Formula & Case & Theory & In-P Wiberg bond order (bond to the leaving group) \\
\hline
third transition state (TS3) in the mechanism by which H2SO4 breaks the In–P bond of In(OH)2(H2O)-PH2 (a cluster representing InP) in water & 3 further explicit waters, etchant at 1 mol/L, its parts already together, a path on which the metal first binds the new group; at this point: In-P breaks & ωB97M-V/SMD//B3LYP-D4 & 0.13 \\